Zr at the Σ5 symmetric tilt grain boundary on the (310) plane with [001] tilt axis in fcc Cu, one solute atom per 0.81 nm² / GGA-PBEsol (remark: the same calculation in r2SCAN missed its lab check) / segregation energy at the most stable site, relative to a substitutional site in bulk Cu (negative = favorable segregation): -1.69 eV